Simulation summary

Q: What does CCSD(T)//ωB97X-D3(BJ) give for the gas-phase dissociative ionization e⁻ + BH(NEtMe) → BH + NEtMe⁺ (rearranged) + 2 e⁻ (remark: not checked against measurements)?
A: The 0 K thermochemical limit for the reaction is 9.73 eV.

Task: estimate the CCSD(T)//ωB97X-D3(BJ) result for the gas-phase DEA channel Ge(SH)₃ + e⁻ → Ge(SH)₂⁻ + SH (remark: not checked against measurements).
Answer: 0 K thermochemical limit for the reaction 0.37 eV

Task: estimate the ωB97M-V//ωB97X-D3(BJ) result for the gas-phase dissociative ionization e⁻ + Mo(EtCp)2H2 → Mo(EtCp)H2 + EtCp⁺ + 2 e⁻ (remark: not checked against measurements; a ground state's spin is unsure).
Answer: 0 K thermochemical limit for the reaction 12.83 eV

Task: estimate the r²SCAN-D4//ωB97X-D3(BJ) result for the gas-phase electron-impact dissociative ionization ZnFI + e⁻ → I⁺ + ZnF + 2e⁻ (remark: not checked against measurements).
Answer: 0 K thermochemical limit for the reaction 13.61 eV

Q: What does PBE0-D3(BJ)//ωB97X-D3(BJ) give for formation of C3H5⁻ (allyl anion) and neutral Ga by DEA to gaseous Ga(allyl) (remark: not checked against measurements)?
A: The 0 K thermochemical limit for the reaction is 1.83 eV.

Task: estimate the B2GP-PLYP-D3(BJ)//ωB97X-D3(BJ) result for electron-impact dissociative attachment of NbI₄ gas forming NbI₃ and I⁻ (remark: not checked against measurements).
Answer: 0 K thermochemical limit for the reaction 0.22 eV

Task: estimate the ωB97M-V//ωB97X-D3(BJ) result for the gas-phase ion-pair dissociation e⁻ + NbO₂Br → NbOBr⁺ + O⁻ + e⁻ (remark: not checked against measurements).
Answer: 0 K thermochemical limit for the reaction 12.95 eV

Task: estimate the ωB97M-V//ωB97X-D3(BJ) result for the gas-phase electron-impact dissociative ionization CH₂FCH₂ + e⁻ → H⁺ + C₂H₃F + 2e⁻ (parent molecule: 2-fluoroethyl radical) (remark: not checked against measurements).
Answer: 0 K thermochemical limit for the reaction 14.81 eV

Q: What does CCSD(T)//ωB97X-D3(BJ) give for the gas-phase ion-pair dissociation e⁻ + AsO₂Br → AsOBr⁺ + O⁻ + e⁻ (remark: not checked against measurements)?
A: The 0 K thermochemical limit for the reaction is 12.13 eV.

Q: What does PBE0-D3(BJ)//ωB97X-D3(BJ) give for the gas-phase dissociative electron attachment e⁻ + Nb(NtBu)Cl → Nb(NtBu)⁻ + Cl (remark: not checked against measurements)?
A: The 0 K thermochemical limit for the reaction is 3.93 eV.

Task: estimate the ωB97M-V//ωB97X-D3(BJ) result for the gas-phase dissociative electron attachment e⁻ + Hf(NMe2)3(OH) → Hf(NMe2)3⁻ + OH (remark: not checked against measurements).
Answer: 0 K thermochemical limit for the reaction 5.73 eV

Q: What does B2GP-PLYP-D3(BJ)//ωB97X-D3(BJ) give for the gas-phase DEA reaction e⁻ + TaS → Ta + S⁻ (remark: not checked against measurements; includes a large, rough spin-orbit shift; a ground state's spin is unsure; an atom's spin-orbit lowering may be too small)?
A: The 0 K thermochemical limit for the reaction is 3.56 eV.

Q: What does r²SCAN-D4//ωB97X-D3(BJ) give for the gas-phase dissociative ionization e⁻ + Ru(C4H6)(CO)2 → Ru(CO)2 + 1,3-C4H6⁺ + 2 e⁻ (ligand: butadiene) (remark: not checked against measurements)?
A: The 0 K thermochemical limit for the reaction is 11.40 eV.

Task: estimate the B2GP-PLYP-D3(BJ)//ωB97X-D3(BJ) result for the gas-phase ion-pair formation e⁻ + MoO2Cl(OH) → MoO2(OH)⁺ + Cl⁻ + e⁻ (remark: not checked against measurements).
Answer: 0 K thermochemical limit for the reaction 9.60 eV

Task: estimate the PBE0-D3(BJ)//ωB97X-D3(BJ) result for dissociative electron capture by gaseous SnFBr to give SnBr⁻ and atomic fluorine (remark: not checked against measurements).
Answer: 0 K thermochemical limit for the reaction 3.47 eV

Task: estimate the PBE0-D3(BJ)//ωB97X-D3(BJ) result for the gas-phase dissociative electron attachment e⁻ + MgMeCl → MgCl⁻ + CH3 (remark: not checked against measurements).
Answer: 0 K thermochemical limit for the reaction 1.07 eV

Q: What does PBE0-D3(BJ)//ωB97X-D3(BJ) give for the gas-phase electron-impact dissociative ionization LaI₂(OH) + e⁻ → I⁺ + LaI(OH) + 2e⁻ (remark: not checked against measurements; includes a large, rough spin-orbit shift)?
A: The 0 K thermochemical limit for the reaction is 14.26 eV.

Task: estimate the r²SCAN-D4//ωB97X-D3(BJ) result for the gas-phase dissociative electron attachment e⁻ + Pt(acac) → Pt⁻ + acac (acac: acetylacetonato) (remark: not checked against measurements).
Answer: 0 K thermochemical limit for the reaction 1.03 eV

Task: estimate the B2GP-PLYP-D3(BJ)//ωB97X-D3(BJ) result for the gas-phase ion-pair dissociation e⁻ + WFCl₅ → WFCl₄⁺ + Cl⁻ + e⁻ (remark: not checked against measurements).
Answer: 0 K thermochemical limit for the reaction 7.35 eV

Q: What does ωB97M-V//ωB97X-D3(BJ) give for the gas-phase ion-pair formation e⁻ + Si(tBu)F2 → Si(tBu)F⁺ + F⁻ + e⁻ (remark: not checked against measurements)?
A: The 0 K thermochemical limit for the reaction is 9.76 eV.

Q: What does PBE0-D3(BJ)//ωB97X-D3(BJ) give for the gas-phase ion-pair dissociation e⁻ + CH₂FCl → CHFCl⁺ + H⁻ + e⁻ (remark: not checked against measurements)?
A: The 0 K thermochemical limit for the reaction is 11.92 eV.

Task: estimate the PBE0-D3(BJ)//ωB97X-D3(BJ) result for the gas-phase ion-pair formation e⁻ + GeMe(OH) → GeMe⁺ + OH⁻ + e⁻ (remark: not checked against measurements).
Answer: 0 K thermochemical limit for the reaction 9.71 eV

Task: estimate the B2GP-PLYP-D3(BJ)//ωB97X-D3(BJ) result for the gas-phase ion-pair formation e⁻ + OsH3 → OsH2⁺ + H⁻ + e⁻ (remark: not checked against measurements).
Answer: 0 K thermochemical limit for the reaction 10.75 eV

Q: What does B2GP-PLYP-D3(BJ)//ωB97X-D3(BJ) give for the gas-phase dissociative ionization e⁻ + SnCl4(thf) → SnCl3(thf) + Cl⁺ + 2 e⁻ (thf: tetrahydrofuran) (remark: not checked against measurements)?
A: The 0 K thermochemical limit for the reaction is 16.28 eV.